DFT results

Mg4HgS5 in R3m; PET-MAD-S 1.6 (machine-learned potential); enthalpy of formation -1.38 eV atom⁻¹
Br4 Cu2 Zn1 in #111; HISS; calculated bandgap 3.46 eV